DFT results

Calculations on orthorhombic cesium lanthanum tin hydride CsLaSnH [#63] with DFT-r2SCAN yield a density of 4.99 g/cm³, a cohesive energy of 3.08 eV/atom and a states at Fermi level of 0.424 per eV per atom.
Calculations on orthorhombic strontium platinum hydride Sr₂Pt₂H [#59] with DFT-r2SCAN yield a volume of 23 Å³/atom.
Calculations on defect chalcopyrite CdAl2Te4 [I-4] with an optimally tuned hybrid (PBE-based, with a spin-orbit correction) yield a theoretical excess of the least direct gap over the band gap, by the optimally tuned hybrid of 0.22 eV.
With DFT-HSE06, we obtain for Bi2HgTiO6 [R3] a theoretical least direct gap of 3.40 eV.
Calculations on the (10-10) surface of AcNiAl [P-62m] (no spin) with DFT-r2SCAN (remark: perhaps lowered by a distortion) yield a surface energy of 0.9 J/m2.
With HSE06+D3, we obtain for triclinic Hg₄Se₃S₅O₂₈ [#1] a net moment of 0.0 μB/atom.
Calculations on the (111) surface of SrRh2 [Fd-3m] with DFT-PBE yield a surface energy of 1.1 J/m2.
With DFT (LDA), we obtain for hexagonal Hf₄NS [#194] (compare: mixture) a volume in LDA of 16.50 Å³ per atom and a formation energy in LDA of -1.276 eV per atom.